DFT results

DFT (r2SCAN) run on Mg2MnPd8 (space group C2/m) finished: energy of formation = -0.45 eV per atom
r²SCAN+rVV10 run on CaMnSe3Sr (space group Cmcm) finished: energy of formation = -1.83 eV per atom
r²SCAN+rVV10 run on As3Ca4 (space group Pbam) finished: energy of formation = -1.38 eV per atom
r²SCAN+rVV10 run on C10H14N2O6 (space group C2) finished: energy of formation = -0.44 eV per atom
DFT (r2SCAN) run on GaSnSrZn2 (space group I4mm) finished: energy of formation = -0.42 eV per atom
DFT (r2SCAN) run on GaLa4Ru (space group C2/c) finished: energy of formation = -0.39 eV per atom
DFT (r2SCAN) run on Lu2OsB6 (space group Pbam) finished: energy of formation = -0.77 eV per atom
r²SCAN+U run on FeO5Se2 (space group Pbcn) finished: energy of formation = -1.08 eV per atom
DFT (r2SCAN) run on Al3InY3 (space group C2/m) finished: energy of formation = -0.51 eV per atom
DFT (r2SCAN) run on BiCZr3 (space group Cmmm) finished: energy of formation = -0.63 eV per atom
r²SCAN+rVV10 run on CrNa2SbTe4 (space group P2/m) finished: energy of formation = -0.61 eV per atom
DFT (r2SCAN) run on ScHf4Zn5 (space group P4/mmm) finished: energy of formation = -0.27 eV per atom
DFT (r2SCAN) run on Sc5Cu4Al (space group P4/mmm) finished: energy of formation = -0.31 eV per atom
r²SCAN+U run on Ca2MnO8Ta2 (space group C2/c) finished: energy of formation = -3.12 eV per atom
r²SCAN+rVV10 run on C4H6N4O3S2 (space group P-1) finished: energy of formation = -0.32 eV per atom
r²SCAN+rVV10 run on CsK(OH)I (space group P21/m) finished: energy of formation = -1.57 eV per atom
r²SCAN+U run on Mn6O5F7 (space group C2) finished: energy of formation = -2.45 eV per atom
DFT (r2SCAN) run on AuBaGaSr (space group Amm2) finished: energy of formation = -0.58 eV per atom
r²SCAN+rVV10 run on EuF8O2V2 (space group P-1) finished: energy of formation = -3.31 eV per atom
r²SCAN+U run on pseudobrookite ferric titanate finished: energy of formation = -2.27 eV per atom [experimental value: formation enthalpy = -1753.5 kJ/mol (pseudobrookite, 298 K)]
DFT (r2SCAN) run on AgBa2Ge3Pt4 (space group P-4m2) finished: energy of formation = -0.70 eV per atom
DFT (r2SCAN) run on RhP2 (space group Pnnm) finished: energy of formation = -0.68 eV per atom
DFT (r2SCAN) run on As2O6PuRb2 (space group C2/m) finished: energy of formation = -2.12 eV per atom
r²SCAN+rVV10 run on Rb2Cu3NpF12 (space group C2) finished: energy of formation = -2.70 eV per atom